DFT results

amorphous SiO2 with 4.1×10¹⁴ OH/cm², reaction O-H* + Ru(acac)3 → O-Ru(acac)2* + Hacac (Ru(acac)3 = tris(acetylacetonato)ruthenium) at a full inhibitor layer of (dimethylamino)trimethylsilane (bound by SiMe3(NMe2) + H* → SiC3H9* + C2H7N; 2.8 per nm²), less one molecule per cell,, A = 1.45 nm², P = 10 Pa / transition-state theory on optB88-vdW//r2SCAN+rVV10 (remark: not checked against measurements; crowded by its periodic images; from a constrained structure, not a true saddle; one patch of a glass that a learned potential made; the slab has a lower form; the top may be a constrained point on the way into the layer; with estimated vibrations) / log10 of the net rate per site in s⁻¹, ignoring competing reactions (150 °C): -13.6 / log10 of the net rate per site in s⁻¹, ignoring competing reactions (250 °C): -12.0 / log10 of the net rate per site in s⁻¹, ignoring competing reactions (350 °C): -10.8
In-Ga-O in the amorphous phase (In:Ga at. ratio 1:1), O atom (bonded to 2 In and 2 Ga; to 1 In and 2 Ga without the defect; 3.51 Å from the defect) at an O vacancy holding two H (charge +2; as one H on metal and a hydroxyl; the missing O was bonded to 1 In and 2 Ga; nearest metals Ga at 1.8 Å, Ga at 1.9 Å, In at 2.4 Å, Ga at 3.4 Å and In at 3.8 Å) / HSE06 on r2SCAN geometries (remark: such values missed their lab check; a learned potential made the glass) / quadrupole coupling C_Q of ¹⁷O: -3.02 MHz
bare Co(0001), surface Co atom (bonded to H and 9 Co, and to Si of the adsorbate; 0.1 Å above the adsorbate-free surface's top heavy atom; one of 3 alike) beside reacted SiH4 (split into SiH3 (on Co) and H (on Co)), coverage 1.19 per nm² / r2SCAN on r2SCAN+rVV10 geometries (remark: other products may be lower) / Bader charge of Co (ground state): -0.07 e / Bader charge of Co (with the core hole, counting its charge): -0.13 e / local spin moment of Co (ground state): 1.51 μB / local spin moment of Co (with the core hole): 0.37 μB
bixbyite Sc2O3, Va_O-mediated N_O diffusion, path: the lowest for long-range travel, charge +1 / r²SCAN (remark: a rival form or path lies close; not checked against measurements) / migration volume (positive if pressure raises the barrier): 4.0 Å³ / slope of the migration barrier with tensile biaxial strain in the (001) plane (minimum over orientations): -141 meV/% / slope of the migration barrier with tensile biaxial strain in the (001) plane (maximum over orientations): 11 meV/% / slope of the migration barrier with tensile strain under uniaxial stress along [110] (minimum over orientations): -96 meV/% / slope of the migration barrier with tensile strain under uniaxial stress along [110] (maximum over orientations): 21 meV/%